Computed values

At the rev-vdW-DF2 level, Cu$_{3}$V [No. 123] (remark: doubtful: it includes the strain energy of another functional's geometry) shows an E$_{form}$ of 0.06 eV atom⁻¹.
At the DFT-HSE06 level, Sn$_{3}$MgPb$_{2}$S$_{6}$ [No. 12] (remark: doubtful: it includes the strain energy of another functional's geometry) shows an E$_{form}$ of -0.57 eV atom⁻¹.
According to RS-DDH+SOC, ZrPbO$_{3}$ [No. 38] ([100]–[010] shear strain: +3%) has a theoretical E$_{gap}$ of 3.66 eV.
At the PBEsol+DMFT level, AlSnIr$_{2}$Fe$_{2}$Ti$_{2}$ [No. 115] shows a theoretical E$_{gap}$ of 0.00 eV.